Compound	Symmetry	System	Functional	Remark	Cell volume per atom [Å³ per atom]
Zn3Mg4O7	I4/mmm	-	PET-OMAD-S (machine-learned potential)	-	9.5
RuRh3Al4	Pmmm	-	DFT (r2SCAN)	-	13.2
Hf4N2AsSb	P-6m2	-	LAK	-	16.4
BaNiPF	P4/nmm	-0.8% biaxial strain in the (001) plane	PET-MAD-S 1.6 (machine-learned potential)	-	18.6
Cd4SnGeO8	C2/m	+1% biaxial strain in the (010) plane	HSE12	-	13.3
MgHg4SeTe4	Imm2	-	r2SCAN+rVV10	-	33.0
ordered InAs0.8Sb0.2	Imm2	-	PET-OMAD-S (machine-learned potential)	-	29.4
Nb2S	P4/nmm	-	GFN1-xTB (tight binding)	doubtful: it relaxed to a cell whose proportions differ from the given one's by over 8%	16.9